We ran DFT-LDA on Au2CaGeS4 (I222, no. 23) (remark: doubtful: it relaxed to a cell whose proportions differ from the given one's by over 8%; without LO-TO splitting) and found that its highest Γ-point phonon frequency is 377 1/cm.
When EuCoGe3 (I4mm) is calculated with GGA-PBEsol (remark: without LO-TO splitting), the highest Γ-point phonon frequency is 304 1/cm.
We ran GGA-PBEsol on Zn3S2Te (I-4m2, no. 119) (remark: without LO-TO splitting) and found that its highest Γ-point phonon frequency is 303 1/cm.
We ran r²SCAN on CaMgTl2Cl6 (R-3) (remark: without LO-TO splitting) and found that its highest Γ-point phonon frequency is 278 1/cm.
When PtGe (P3m1, no. 156) is calculated with r²SCAN (remark: without LO-TO splitting), the highest Γ-point phonon frequency is 230 1/cm.
We ran EAM (force field) on ω-Zr (remark: without LO-TO splitting) and found that its highest Γ-point phonon frequency is 196 1/cm.
When CuC2N2O2 (P-1, no. 2) is calculated with r2SCAN+D3(BJ) (remark: not the ground state; without LO-TO splitting), the highest Γ-point phonon frequency is 2287 1/cm.
We ran HSE on Fr2AsIBr4 (I4mm, no. 107) (remark: without LO-TO splitting) and found that its highest Γ-point phonon frequency is 239 1/cm.
We ran r²SCAN on Mg3CdO4 (Cmmm) (at 5 GPa) (remark: without LO-TO splitting) and found that its highest Γ-point phonon frequency is 617 1/cm.
We ran PET-OMAD-S (machine-learned potential) on Ga4N2PAs (Pm) (remark: without LO-TO splitting) and found that its highest Γ-point phonon frequency is 559 1/cm.
We ran r2SCAN+D3(BJ) on Bi2SSe2 (R-3m) (remark: without LO-TO splitting) and found that its highest Γ-point phonon frequency is 225 1/cm.
We ran GGA-PBEsol on Na2RbH3 (Immm, no. 71) (ε_[001] = +0.75%, uniaxial) (remark: without LO-TO splitting) and found that its highest Γ-point phonon frequency is 873 1/cm.